## gas-phase dissociative electron attachment e⁻ + SH(NMe2) → SH + NMe2⁻
CCSD(T)//ωB97X-D3(BJ) results
remark: not checked against measurements
thermochemical threshold energy at 0 K: 2.01 eV

## aqueous cleavage of the Si-N bond of Si(NH2)3-NH2 (a cluster model of silicon nitride) by HO2⁻ (keeping its O-O bond), 3 further explicit waters, etchant at 1 mol/L, associative path
r²SCAN-D4/SMD//B3LYP-D4 results
remark: this method missed its lab check; ωB97M-V's Si-N barriers are far below those from measured etch rates
Gibbs energy barrier at 25 °C (largest rise from the reactants or any minimum reached first): 43.6 kJ/mol
log10 of the Eyring rate per bond in s⁻¹ (25 °C, 1 mol/L of etchant): 5.1

## OH-terminated amorphous SiO2 (4.1 OH nm⁻²), reaction [C2H3O2]* + Ru(tmm)(CO)3 → [C2H3O2]Ru(tmm)(CO)2* + CO (Ru(tmm)(CO)3 = tricarbonyl(trimethylenemethane)ruthenium) at a full inhibitor layer of acetic acid (bound by AcOH + OH* → C2H3O2* + H2O; 3.4 per nm²), 1.45 nm² cell, gas at 10 Pa
transition-state theory on optB88-vdW//r²SCAN+rVV10 results
remark: not checked against measurements; an unconfirmed saddle; one patch of a glass that a learned potential made; the slab has a lower form; with estimated vibrations
log10 of the net rate per site in s⁻¹, ignoring competing reactions (150 °C): -14.1
log10 of the net rate per site in s⁻¹, ignoring competing reactions (250 °C): -11.8
log10 of the net rate per site in s⁻¹, ignoring competing reactions (350 °C): -10.1

## an adlayer of (CH3)3CN on W(110), 1.78 nm² cell
optB88-vdW//rev-vdW-DF2 results
remark: not checked against measurements
mean formation energy per adsorbate (0.6 per nm², against CH4(g), NH3(g) and H2(g)): 0.49 eV
mean formation energy per adsorbate (1.1 per nm², against CH4(g), NH3(g) and H2(g)): 0.44 eV
mean formation energy per adsorbate (1.7 per nm², against CH4(g), NH3(g) and H2(g)): 0.43 eV
mean formation energy per adsorbate (2.2 per nm², against CH4(g), NH3(g) and H2(g)): 0.40 eV
mean formation energy per adsorbate (2.8 per nm², against CH4(g), NH3(g) and H2(g)): 0.55 eV
mean formation energy per adsorbate (3.4 per nm², against CH4(g), NH3(g) and H2(g)): 0.75 eV

## Ge–N bond scission on electron attachment to gas-phase GeN giving Ge⁻ and neutral N, parent molecule: germanium mononitride
r²SCAN-D4//ωB97X-D3(BJ) results
remark: not checked against measurements
thermochemical threshold energy at 0 K: 2.06 eV

## the aqueous cleavage of the Si-N bond of Si(NH2)F2-NH2 (a cluster model of silicon nitride) by water (helped by H3PO4), 3 further explicit waters, etchant at 1 mol/L, associative path
ωB97M-V/SMD//B3LYP-D4 results
remark: this method missed its lab check
electronic energy of the third intermediate relative to the separated reactants (adduct): -168.7 kJ/mol
electronic energy of the fourth transition state relative to the separated reactants (H transfer): -162.6 kJ/mol
electronic energy of the fourth intermediate relative to the separated reactants (adduct): -178.8 kJ/mol
electronic energy of the fifth transition state relative to the separated reactants (Si-O breaks): -124.3 kJ/mol
electronic energy of the fifth intermediate relative to the separated reactants (adduct): -133.7 kJ/mol
electronic energy of the sixth transition state relative to the separated reactants (Si-O forms and H transfer): -124.6 kJ/mol

## bare amorphous Al2O3, full inhibitor layer of aniline (bound by aniline → C6H6N* + H*), 1.11 nm² cell, 2.7 molecules per nm²
r²SCAN+rVV10 results
remark: one patch of a glass that a learned potential made
highest occupied level of the slab (relative to vacuum): -4.69 eV
lowest unoccupied level of the slab (relative to vacuum): -1.76 eV

## surface decomposition of CH3CHCH2N(CH3)CH3* to CH3N(CH3)CH2CHCH2* + H* on the Al termination of θ-CuAl2(001)
rev-vdW-DF2 results
C-H distance in the transition state (breaking bond): 1.93 Å
magnitude of the transition state's imaginary frequency (rigid slab): 385 cm-1
net Bader charge on the adsorbate in the transition state: -0.98 e
zero-point correction to the forward barrier: -0.18 eV